Simulation summary

According to r²SCAN, CaMn<sub>4</sub>Fe<sub>3</sub>O<sub>12</sub> [Im-3] has a magnetic moment of 0.00 Bohr magnetons per atom.